Simulation summary

Task: estimate the PBEsol result for NbBaSbO₆ (P312).
Answer: formation energy per atom -2.49 eV atom⁻¹

Task: estimate the PW91 result for Ga₅InP₃As₃ (Pm).
Answer: formation energy per atom -0.35 eV atom⁻¹

Task: estimate the r2SCAN result for Tl4Al4P4Sb3As (P3m1).
Answer: formation energy per atom -0.08 eV atom⁻¹

Q: What does PBE give for NbTa₅C₂N₄ (Imm2)?
A: The formation energy per atom is -0.90 eV atom⁻¹.

Task: estimate the PBE+D3(BJ) result for Ge₃Si₃N₈ (R3) (remark: doubtful: it includes the strain energy of another functional's geometry).
Answer: formation energy per atom -0.53 eV atom⁻¹

Q: What does WC give for Al₅As₃Sb₂ (C2) (remark: doubtful: it includes the strain energy of another functional's geometry)?
A: The formation energy per atom is -0.31 eV atom⁻¹.

Q: What does PBE give for an ultrathin sheet of MoWO₆ (Amm2) (1 layer thick) (remark: doubtful: it includes the strain energy of another functional's geometry)?
A: The formation energy per atom is -2.01 eV atom⁻¹.

Q: What does r2SCAN give for Ti₂ZrHfSi₈ (Cm)?
A: The formation energy per atom is -0.57 eV atom⁻¹.

Task: estimate the PBE result for Al₆P₅As (R3).
Answer: formation energy per atom -0.60 eV atom⁻¹

Task: estimate the PET-OMAD-S (machine-learned potential) result for Ga₃InAl₂Sb₆ (P31m).
Answer: formation energy per atom -0.10 eV atom⁻¹

Task: estimate the r2SCAN result for SnZrSe₂Te₂ (Pm) (remark: doubtful: it includes the strain energy of another functional's geometry).
Answer: formation energy per atom -0.75 eV atom⁻¹

Q: What does PBE+D3(BJ) give for AlNbN2Br2 (Pm)?
A: The formation energy per atom is -0.93 eV atom⁻¹.

Q: What does MACE-MPA-0 (machine-learned potential) give for CuBa (P6₃/mmc)?
A: The formation energy per atom is -0.07 eV atom⁻¹.

Q: What does r2SCAN give for NiRuSi (P6̄2m)?
A: The formation energy per atom is -0.35 eV atom⁻¹.

Task: estimate the PBE+D3(BJ) result for ZnI₂O₆ (P3).
Answer: formation energy per atom -0.70 eV atom⁻¹

Q: What does vdW-DF give for Pb₂SnLa (P4/mmm) (remark: doubtful: it includes the strain energy of another functional's geometry)?
A: The formation energy per atom is -0.39 eV atom⁻¹.